| crystal | space group | system | theory | result |
|---|---|---|---|---|
| BCl2O3RbZn2 | R32 | rubidium vacancy | r2SCAN with HSE06 band edges | no-phonon line energy for electron trapping by the defect in charge state 0 4.32 eV; relaxation energy for electron capture in charge state 0 1.62 eV; average phonon energy for electron capture in charge state 0 54 meV; classical energy barrier to non-radiative electron capture by the defect in charge state 0 1.13 eV; PL band maximum ħω_max for radiative capture of a CBM electron in charge state 0 2.70 eV; luminescence band width at 300 K for capture of an electron by the defect with charge 0 0.79 eV |
| As2Co(100) | Pnnm | terminated by As over Co | r²SCAN | work function Φ 4.88 eV |